Computed values

O vacancy in the near-interface region of amorphous SiO2 on a single MoS2 layer, 3.2 Å into the amorphous SiO2 from interface 1, total charge 0, reaction: Si-Si + H2O → Si-OH + H-Si by r²SCAN+rVV10 (remark: one path at one site in one model; an end point may not be fully relaxed; may include a change elsewhere in the stack; not checked against measurements) → reverse reaction barrier 2.45 eV
hydroxyl-terminated monoclinic HfO2(-111) with 2.3 terminal and 2.3 bridged OH per nm², band of the O-H stretch of hydrogen-bonded OH bonded to Hf and In (one mode per cell) at the reacting site after the step O-H* + InMe3 → O-InMe2* + CH4, cell covering 1.3 square nanometres by PBEsol (remark: another conformer than in r2SCAN+rVV10; the product may have lower forms) → mean length of the bonds involved in the stretch 0.980 Å